Formula	Method	Remark	E_max(proposed path) − E(gas-phase reactant) [eV]
dissociation of adsorbed Al(CH3)Cl2 into adsorbed Al(CH3)Cl and Cl on Ru(0001)	optB88-vdW//rev-vdW-DF2	the same calculation in rev-vdW-DF2 missed its lab check; the path may not begin at the reactant's pose; no saddle, as the path falls straight to the products	-2.25
dissociation of adsorbed SiH3I into adsorbed SiH3 and I on Mo(321)	optB88-vdW//rev-vdW-DF2	the same calculation in rev-vdW-DF2 missed its lab check; it probably has a faster way to split; no saddle, as the path falls straight to the products; a reactant or product has no intact minimum	-2.11